Simulation summary

compound & symmetry & system & method & ionisation energy [eV] \\
\hline
PbHfO4 & P2/c & (010) surface & r2SCAN & 7.25 \\
Bi$_4$Ca$_{12}$K$_3$Se$_3$Br$_9$ & Pm$\bar{3}$n & (100) surface & r2SCAN & 3.49 \\